Simulation summary

[HSE06 with spin-orbit coupling where it matters, at 300 K] monoclinic CuInW2O8 (copper indium tungsten oxide) (space group #15): electron density-of-states effective mass (HSE06) = 4.05 m0
[HSE06 with spin-orbit coupling where it matters, at 300 K] dolomite-type barium titanium borate (space group #148): electron density-of-states effective mass (HSE06) = 4.35 m0
[HSE06 with spin-orbit coupling where it matters, at 300 K] weberite-type NbPr3O7 (remark: without spin-orbit coupling): electron density-of-states effective mass (HSE06) = 7.39 m0
[HSE06 with spin-orbit coupling where it matters, at 300 K] rhombohedral RhBO3 (space group #167): electron density-of-states effective mass (HSE06) = 3.65 m0
[HSE06 with spin-orbit coupling where it matters, at 300 K] BaCu2O2 (space group I41/amd): electron density-of-states effective mass (HSE06) = 0.42 m0
[HSE06 with spin-orbit coupling where it matters, at 300 K] orthorhombic lanthanum lutetium oxide: electron density-of-states effective mass (HSE06) = 3.87 m0
[HSE06 with spin-orbit coupling where it matters, at 300 K] orthorhombic Bi3TaO7 (bismuth tantalum oxide) (space group #20): electron density-of-states effective mass (HSE06) = 2.79 m0
[HSE06 with spin-orbit coupling where it matters, at 300 K] orthorhombic lanthanum yttrium oxide (space group #62): electron density-of-states effective mass (HSE06) = 3.49 m0
[HSE06 with spin-orbit coupling where it matters, at 300 K] orthorhombic LaTiO2N (lanthanum titanium oxynitride) (space group #24): electron density-of-states effective mass (HSE06) = 1.10 m0
[HSE06 with spin-orbit coupling where it matters, at 300 K] orthorhombic CaB2C6 (space group #42): electron density-of-states effective mass (HSE06) = 0.55 m0
[HSE06 with spin-orbit coupling where it matters, at 300 K] orthorhombic SrZrO3 (strontium zirconate) (space group #63): electron density-of-states effective mass (HSE06) = 0.80 m0
[HSE06 with spin-orbit coupling where it matters, at 300 K] zircon-type scandium vanadate (space group #141): electron density-of-states effective mass (HSE06) = 1.07 m0